Simulation summary

[ωB97M(2)//PBE0-D3(BJ)] the gas-phase reaction cymene → cyclo[C(C(CH2)(CH3))CHCHC(CH3)CHCH] + H2, cymene: p-cymene (remark: not checked against measurements): molar enthalpy of reaction at 298 K = 120.6 kJ/mol
[r2SCAN-D4//ωB97X-D3(BJ)] insertion channel of the gas-phase SiH2 + BBr3 reaction leading to BBr2SiH2Br: enthalpy change from reactants to products at 298 K = -259.4 kJ/mol
[ωB97M-V//PBE0-D3(BJ)] gas-phase reaction MoOBr4 → MoOBr3 + Br (remark: not checked against measurements; unsure, as CCSD(T) disagrees): molar enthalpy of reaction at 298 K = 99.9 kJ/mol
[r2SCAN-D4//ωB97X-D3(BJ)] gas-phase abstraction Rh(acac)3 + H → Rh(CH3C(O)CHC(CH2)O)(acac)2 + H2, acac: acetylacetonate (remark: the same calculation in ωB97M-V missed its lab check on transition metals' reaction enthalpies): enthalpy change from reactants to products at 298 K = -57.6 kJ/mol
[ωB97M-V//ωB97X-D3(BJ)] bimolecular gas-phase addition step SiH4 + WOCl4 → WH(SiH3O)Cl4 (remark: not checked against measurements): enthalpy change from reactants to products at 298 K = 5.2 kJ/mol, ΔG_r at 1 bar and 100 °C = 53.0 kJ/mol, ΔG_r at 1 bar and 200 °C = 66.4 kJ/mol, ΔG_r at 1 bar and 300 °C = 79.7 kJ/mol, ΔG_r at 1 bar and 400 °C = 93.0 kJ/mol
[CCSD(T)//PBE0-D3(BJ)] the gas-phase reaction TiCl4 + HF → TiFCl3 + HCl (remark: not checked against measurements): reaction enthalpy change, ΔH_rxn (298 K) = -16.4 kJ/mol
[PBE0-D3(BJ)] the gas-phase reaction CH3CH(CH3)CH3 → CH3CHCH3 + CH3: molar enthalpy of reaction at 298 K = 353.7 kJ/mol, entropy change of the reaction at 298 K and 1 bar = 189 J/(mol K)
[PBE0-D3(BJ)] the gas-phase reaction V(OiPr)4 → V(OH)(OiPr)3 + propene (remark: not checked against measurements): reaction enthalpy change, ΔH_rxn (298 K) = 82.1 kJ/mol, ΔrS(298 K, 1 bar) = 187 J/(mol K)
[ωB97M-V//PBE0-D3(BJ)] gas-phase reaction WOCl2 → WCl2 + O (remark: not checked against measurements; a ground state's spin is unsure): molar enthalpy of reaction at 298 K = 724.1 kJ/mol
[PBE0-D3(BJ)//ωB97X-D3(BJ)] the gas-phase protolysis ZrCl4 + CH3OH → Zr(CH3O)Cl3 + HCl (remark: the same calculation in ωB97M-V missed its lab check on transition metals' reaction enthalpies): enthalpy change from reactants to products at 298 K = -3.1 kJ/mol
[ωB97M-V//PBE0-D3(BJ)] the gas-phase reaction NiCp2 + H2 → NiCpH + CpH (remark: not checked against measurements; unsure, as CCSD(T) disagrees): reaction enthalpy change, ΔH_rxn (298 K) = 152.8 kJ/mol, ΔG_rxn at 298 K and 1 bar = 128 kJ/mol, ΔG_rxn at 500 K and 1 bar = 111 kJ/mol, ΔG_rxn at 700 K and 1 bar = 96 kJ/mol
[ωB97M-V//ωB97X-D3(BJ)] insertion channel of the gas-phase SiCl2 + MoF6 reaction leading to Mo(SiCl2F)F5 (remark: this method missed its lab check on transition metals' reaction enthalpies; a species has a lower, rearranged form): enthalpy change from reactants to products at 298 K = -187.5 kJ/mol, ΔG_r at 1 bar and 100 °C = -130.8 kJ/mol, ΔG_r at 1 bar and 200 °C = -114.7 kJ/mol, ΔG_r at 1 bar and 300 °C = -98.8 kJ/mol, ΔG_r at 1 bar and 400 °C = -82.8 kJ/mol
[r2SCAN-D4//ωB97X-D3(BJ)] bimolecular gas-phase addition step Si2H6 + MoO2I2 → MoO(SiH3O)(SiH3)I2 (remark: not checked against measurements): enthalpy change from reactants to products at 298 K = -48.7 kJ/mol
[PBE0-D3(BJ)] gas-phase reaction Hf(NMe2)4 + NH3 → Hf(NH2)(NMe2)3 + HNMe2 (remark: not checked against measurements): reaction enthalpy change, ΔH_rxn (298 K) = 6.8 kJ/mol, ΔrS(298 K, 1 bar) = 32 J/(mol K)
[CCSD(T)//ωB97X-D3(BJ)] the gas-phase oxidative addition Ni(CO)3 + SiH4 → NiH(SiH3)(CO)3 (remark: the same calculation in ωB97M-V missed its lab check on transition metals' reaction enthalpies; a large T1 diagnostic; a species has a lower, rearranged form): enthalpy change from reactants to products at 298 K = 14.0 kJ/mol
[CCSD(T)//ωB97X-D3(BJ)] the gas-phase protolysis ScCl3 + HN(CH3)2 → Sc(N(CH3)2)Cl2 + HCl (remark: the same calculation in ωB97M-V missed its lab check on transition metals' reaction enthalpies): enthalpy change from reactants to products at 298 K = 76.7 kJ/mol
[PBE0-D3(BJ)//ωB97X-D3(BJ)] gas-phase reaction Al(CH3)3 + Si(OH)(NH2)3 → Al(OSi(NH2)3)(CH3)2 + CH4, second reactant: a molecular model of a silanol on nitride; surface modeled: silicon nitride (remark: not checked against measurements; the new group bends back onto the metal, which a surface may not allow): enthalpy change from reactants to products at 298 K = -206.8 kJ/mol
[ωB97M-V//ωB97X-D3(BJ)] bimolecular gas-phase addition step HCl + MoOF4 → Mo(OH)ClF4 (remark: not checked against measurements): enthalpy change from reactants to products at 298 K = 67.8 kJ/mol, ΔG_r at 1 bar and 100 °C = 115.9 kJ/mol, ΔG_r at 1 bar and 200 °C = 128.8 kJ/mol, ΔG_r at 1 bar and 300 °C = 141.6 kJ/mol, ΔG_r at 1 bar and 400 °C = 154.3 kJ/mol
[ωB97M-V//ωB97X-D3(BJ)] exchange reaction HfF4(g) + SiH2Cl2(g) → HfClF3(g) + SiH2ClF(g) (remark: not checked against measurements): enthalpy change from reactants to products at 298 K = -22.5 kJ/mol, ΔG_r at 1 bar and 100 °C = -28.5 kJ/mol, ΔG_r at 1 bar and 200 °C = -29.9 kJ/mol, ΔG_r at 1 bar and 300 °C = -31.3 kJ/mol, ΔG_r at 1 bar and 400 °C = -32.6 kJ/mol
[ωB97M(2)//PBE0-D3(BJ)] the gas-phase reaction ZnH(NEtMe) → Zn + HNEtMe (remark: not checked against measurements): reaction enthalpy change, ΔH_rxn (298 K) = 5.3 kJ/mol
[r2SCAN-D4//ωB97X-D3(BJ)] the gas-phase oxidative addition Ru(CH2CHCHCH2)(CO)2 + Si2H6 → Ru(CH2CHCHCH2)(SiH3)2(CO)2 (remark: the same calculation in ωB97M-V missed its lab check on transition metals' reaction enthalpies; the bond is only partly broken in the product): enthalpy change from reactants to products at 298 K = -129.1 kJ/mol
[ωB97M-V//ωB97X-D3(BJ)] gas-phase ligand exchange Ni(CH2CHCH2)Cp + AlCl3 → NiCpCl + Al(CH2CHCH2)Cl2 (remark: not checked against measurements): enthalpy change from reactants to products at 298 K = 59.2 kJ/mol, ΔG_r at 1 bar and 100 °C = 45.9 kJ/mol, ΔG_r at 1 bar and 200 °C = 42.9 kJ/mol, ΔG_r at 1 bar and 300 °C = 40.1 kJ/mol, ΔG_r at 1 bar and 400 °C = 37.3 kJ/mol
[r2SCAN-D4//PBE0-D3(BJ)] gas-phase reaction AsH2(vinyl) → AsH + C2H4 (remark: not checked against measurements): reaction enthalpy change, ΔH_rxn (298 K) = 127.9 kJ/mol
[ωB97M-V//PBE0-D3(BJ)] gas-phase reaction MoMe6 + H2O → MoMe5(OH) + CH4 (remark: not checked against measurements): reaction enthalpy change, ΔH_rxn (298 K) = -128.9 kJ/mol, ΔG_rxn at 298 K and 1 bar = -127 kJ/mol, ΔG_rxn at 500 K and 1 bar = -126 kJ/mol, ΔG_rxn at 700 K and 1 bar = -124 kJ/mol